Computed values

According to r²SCAN+rVV10, a NiAl(110)/LaYO3(001) stack (remark: this method failed a lab check: work of separation) has a work of separation of 1.50 J/m².